the splitting of adsorbed SiH₃Cl into adsorbed SiH₃ and one chlorine adatom on Si-terminated TaSi₂(101̄2) with silicon predeposited at an areal density of 11.8 atoms/nm² (simulation cell of 1.53 nm² in the surface plane) was studied in optB88-vdW//rev-vdW-DF2 (remark: not checked against measurements), where its reaction energy (each species adsorbed separately) equals -1.06 eV.

Within HSE06 on r2SCAN+rVV10 geometries, Cd-substituted ZnO in the layered hexagonal phase, kept flat, with Cd at 25% cation-site occupancy (Zn₃₆Cd₁₂O₄₈ SQS supercell, one configuration, coherent with wurtzite (0001) at +3% biaxial strain) (remark: not checked against measurements) is found to have a highest filled level relative to the wurtzite film's (aligned at the anions) of 0.07 eV and a lowest empty level relative to the wurtzite film's (aligned at the anions) of 0.28 eV.

Within PBEsol on r2SCAN+rVV10 geometries, a shorted capacitor of polar (Pca21) Hf0.5Zr0.5O2 (111) between Pt(111) electrodes (6 cation planes thick, ordered alloy, fcc Pt strained to fit the film, abrupt single-domain model, polarization counted from cubic fluorite, with Al in place of all the outermost cations and 1/2 O removed for each outermost cation at its top interface) (remark: not checked against measurements; an electrode reconstructed) is found to have a difference between the polarities in the two interfaces' mean electron barrier (polarized up minus down) of 0.28 eV.

a polar o-phase (Pca21) ZrO₂ (011) film with 12 layers of metal ions and vacuum on both sides (without surface passivation, polar axis along [001]) was studied in r2SCAN+rVV10 (remark: not checked against measurements; it may have no barrier to the lower form; only metastable), where its mean bond length of O bound to 2 cations (at the polarization's negative face) equals 2.01 Å, its mean Bader charge of O bound to 2 cations (at the polarization's negative face) equals -1.25 e, its mean bond length of O bound to 3 cations (at the polarization's negative face) equals 2.12 Å and its mean Bader charge of O bound to 3 cations (at the polarization's negative face) equals -1.32 e.